crystal; symmetry; case; functional; remark; result
AuMn3N; P-4m2; -; HSE12s; -; atomic volume 14.6 Å3/atom
MoCs2OF5; I4mm; biaxial ε∥ = -2.4%, (001) plane; PET-OMat-S+D3(BJ) (machine-learned potential); -; "ΔE vs. the undeformed cell 1.591 meV per atom; average in-plane stress (σxx + σyy)/2 (tensile > 0) -0.501 GPa"
Pt4Sc2YLaMg2; C222; -; vdW-DF-C09; -; electronic density of states near the Fermi level (within about 0.4 eV) 0.721 states/eV per atom
hexagonal Gd2O3; -; -; r2SCAN meta-GGA; -; largest atomic spin magnetic moment 6.906 Bohr magnetons
Zn8S7Se; P3m1; -; HSE12+SOC; -; calculated bandgap energy 2.99 eV
Cu2In; Cmcm; -; r²SCAN+D3(BJ)-ATM; -; electronic density of states near the Fermi level (within about 0.2 eV) 0.268 states/eV per atom
Cu3FeC6N6; P-31m; -; MVS; -; net spin moment 0.06 μ_B/atom
Al2Pt3Mo; P4/mmm; -; HSE06 hybrid DFT; without LO-TO splitting; highest-frequency Γ mode without LO–TO splitting 361 cm-1
AgZr2Lu2; I4/mmm; -; rev-vdW-DF2; -; calculated bandgap energy 0.00 eV
IrSbP; P21/c; +3% biaxial strain in the (001) plane; DFT-LDA; -; calculated bandgap energy 0.75 eV
Cd3MnSe4; P-42m; in the MnHg3Se4 lattice; HSE06 hybrid DFT; -; largest atomic spin magnetic moment 4.493 Bohr magnetons
OsNbLiSi; F-43m; -; DFT-LDA; -; "arithmetic mean of the Voigt and Reuss shear moduli 98.87 GPa; E_Hill 257.4 GPa; single-crystal elastic constant C11 297.0 GPa; single-crystal elastic constant C12 176.5 GPa; single-crystal elastic constant C44 137.8 GPa; isotropic Poisson ratio (VRH) 0.302"
LiNaS; P4/nmm; -; GGA-PBEsol; -; "lowest Γ-point phonon frequency excluding acoustic modes (imaginary reported as negative) 138.6 cm-1; directionally averaged lattice thermal conductivity κL at 300 K 4.273 W m-1 K-1; lattice thermal conductivity perpendicular to the c axis at 300 K 4.539 W m-1 K-1; lattice contribution to the c-axis thermal conductivity at 300 K 3.741 W m-1 K-1; isotopically pure lattice thermal conductivity κ_pure at 300 K, averaged over x, y and z 4.363 W m-1 K-1"
CuInSnTe4; I-4; -; r²SCAN+SOC; doubtful; conduction-band effective mass 0.32 m₀
GaZn2AgSe4; I-42m; under uniaxial strain of -1.2% in the [110] direction; PET-OMat-S+D3(BJ) (machine-learned potential); -; lowest Γ-point phonon frequency excluding acoustic modes (imaginary reported as negative) 34.64 cm-1
Hg3SnS4; P-43m; -; rSCAN; -; conduction-band effective mass 0.30 m₀